Calculated properties

compound; space group; case; measured; method; result
MoO8SiSm2; I-4m2; -; -; a learned potential, at 300 K with vibrations, on a structure that the potential relaxed and DFT didn't; V(300 K) from an ML potential including phonons 13.87 Å³/atom
cadmium germanium diphosphide; Pna2_1; -; CdGeP2 (chalcopyrite, I-42d): density = 4.48 g/cm³; r²SCAN+D4; "crystallographic density Dx 4.61 g/cm^3; energy relative to competing phases -18 meV atom⁻¹"
As2MgMn2; P-3m1; -; -; r2SCAN meta-GGA; formation energy -0.55 eV/atom
KNi2GeP; Pnma; -; -; HSE06 hybrid DFT; computed energy band gap 0.00 eV
CaCo6La2; I4_1/amd; -; -; DFT (PBE); "crystallographic density Dx 7.66 g/cm^3; energy relative to competing phases 80 meV atom⁻¹; cohesive energy per atom 4.48 eV/atom; DOS(EF) 1.31 per eV per atom"
Cs2Se5; P2_12_12_1; nonmagnetic calculation; -; r²SCAN+rVV10; computed lowest direct bandgap 0.77 eV
CoGaHf; P-62m; -; -; r2SCAN meta-GGA; mean atomic volume 15.1 Å³/atom
chromium gallium carbide MAX phase; P6_3/mmc; nonmagnetic calculation; Cr2GaC (MAX phase, P63/mmc): bulk modulus = 188 GPa; r2SCAN meta-GGA; compression modulus 205 GPa
GaIn2MnO6; R3m; double counting: following, kelvin: 600; -; PBEsol+DMFT at 600 K, paramagnetic; "Eg (DMFT, paramagnetic) 1.0 eV; largest persistent on-site moment along one axis in the paramagnetic DMFT solution 3.8 μB; largest DMFT instantaneous on-site magnetic moment (z component) 3.93 μB"
Cu3F6Fe; P-31m; -; -; r²SCAN+U; total magnetic moment per atom 0.00 μB/atom
Li2CoO3; P21/m; -; -; r²SCAN+U; "highest magnetic moment on any atom 0.95 μB; net magnetization 0.00 T"
B4HfNb; P6/mmm; -; -; r2SCAN meta-GGA; "crystallographic density Dx 9.13 g/cm^3; cohesive energy per atom 7.17 eV/atom; DOS(EF) 0.22 per eV per atom"
CsCaCl3; P63/mmc; -; CsCaCl3 (Pm-3m): density = 2.9 g/cm³; r²SCAN+rVV10; "crystallographic density Dx 2.94 g/cm^3; energy relative to competing phases 59 meV atom⁻¹; cohesive energy per atom 4.02 eV/atom"
MgZrNi2Bi2; P-4m2; -; -; r2SCAN meta-GGA; "crystallographic density Dx 8.97 g/cm^3; cohesive energy per atom 3.95 eV/atom; DOS(EF) 0.017 per eV per atom"
K4LiO4Tl; I222; -; -; r2SCAN meta-GGA; mass of O2 liberated in step 1 per unit mass of starting material 1.9 %
CdI4S8Sb6; P-1; -; -; r²SCAN+rVV10; formation energy -0.41 eV/atom